Simulation summary

AM05 predicts that TaW₂Mo (space group Fm-3m) has a D(E) averaged from about 0.4 eV below to about 0.4 eV above EF of 0.446 states/eV per atom.